| compound | symmetry | case | functional | average outward relaxation of the first-neighbor shell around the defect [Å] | largest atomic shift in the host crystal [Å] |
|---|---|---|---|---|---|
| Ga6PAs5 | #146 | neutral P_{As} (site 1 of 3), 24-atom cell | r2SCAN | -0.063 | 0.063 |
| B4PAsSb2 | #121 | neutral Sb_{P}, 40-atom cell | HSE06 | 0.226 | 0.226 |